Simulation summary

According to DFT-HSE06, a substitutional Mg impurity at the Si site neighboring the C self-interstitial in 4H-silicon carbide (4H polytype, charge -1, spin 1/2, on the quasi-cubic site of Si, about Cs symmetry, nucleus: Si with 4 C at 1.78 to 1.87 Å, 1.78 Å from the atom with the most spin, mean of 2 alike) (remark: the isotropic part lacks core polarization) has an isotropic hyperfine constant a(²⁹Si) of -90.5 MHz and a ²⁹Si anisotropic HFCC A_aniso (A∥ = A_iso + 2A_aniso) of -11.4 MHz.